Calculated properties

SrHI, sheet
functional: r2SCAN+rVV10
EA: 2.36 eV

LiBa2CuP2 (space group P-6m2), (11-20) surface, 10.7 Å film
functional: DFT-HSE06
EA: 2.06 eV

RbAmO2F2 (space group R-3m), (11-20) surface, 4.2 Å film
functional: DFT-PBEsol
EA: 3.36 eV

CsO₄Br (space group I4₁/amd, no. 141), (001) face, 7.4 Å film
functional: BLYP
EA: 3.19 eV

In₃Al₂NP₄ (space group Cm, no. 8), (010) face, 5.9 Å film
functional: DFT-PBEsol
EA: 4.62 eV

CuInTe₂ (space group Pmn2₁, no. 31), (100) face, 6.6 Å film
functional: DFT-PBEsol
EA: 4.42 eV

KAuCl₄ (space group P2₁/c, no. 14), (001) face, 12.0 Å film
functional: DFT-PBEsol
EA: 4.97 eV

CdHg₂Se₂Te (space group Cmc2₁, no. 36), (100) face, 13.2 Å film
functional: DFT (LDA)
EA: 4.78 eV

ScOCl (space group Pmmn, no. 59), nanosheet, 2 layers
functional: rVV10
EA: 4.19 eV

KNaPH (space group P3m1, no. 156), (112̄0) face, 14.9 Å film
functional: DFT-HSE06
EA: 1.64 eV

Sr₂Zn₃As₂O₂ (space group I4/mmm, no. 139), (100) face, 8.1 Å film
functional: vdW-DF3-opt2
EA: 3.76 eV

AgSnInSe₃ (space group Cmcm, no. 63), (110) face, 11.3 Å film
functional: DFT-PBEsol
EA: 4.86 eV

CaPuO4 (space group R-3m), (11-20) surface, 7.7 Å film
functional: DFT-r2SCAN
EA: 4.48 eV

lisiguangite (CuPtBiS₃), (001) face, 6.2 Å film
functional: vdW-DF2
EA: 4.59 eV

KNaMoO2F4 (space group P4/nmm), (100) surface, 12.0 Å film
functional: DFT-PBEsol
remark: doubtful: the cells may differ in a second way, such as a distortion that only some of them made, so their differences needn't come from the stated change
EA: 4.09 eV

LiNd₂O₃H (space group Immm, no. 71), (010) face, 7.3 Å film
functional: DFT-r2SCAN
EA: 2.76 eV

Mg₂C₃ (space group C2/m, no. 12), (010) face, 11.6 Å film
functional: N12
EA: 2.20 eV

Ba₂MgS₂I₂ (space group I4/mmm, no. 139), (100) face, 7.4 Å film
functional: vdW-DF3-opt1
EA: 2.73 eV

NiTa₂O₆ (space group P4₂/mnm, no. 136), (001) face, 13.5 Å film
functional: HSEsol
EA: 4.46 eV

Sr2AuN (space group P21/m), (110) surface, 8.9 Å film
functional: HISS
EA: 1.80 eV

BaNb₂O₆ (space group Pbam, no. 55), (100) face, 9.1 Å film
functional: DFT-PBEsol
EA: 3.66 eV

ZnIn₄P₄S (space group R3m, no. 160), (112̄0) face, 6.2 Å film
functional: HSE12s
EA: 4.42 eV

LaBrI₂, nanosheet
functional: DFT-r2SCAN
EA: 3.68 eV

KNO2 (space group P21/c), (001) surface, 6.7 Å film
functional: DFT-HSE06
EA: 1.51 eV